{"compound": "monoclinic TaHfS2Se2", "space_group": "C2/m", "system": "freestanding sheet, 4 layers", "method": "HISS", "density of electronic states g(E) within roughly 0.2 eV on either side of the Fermi level [states/eV per atom]": 0.328}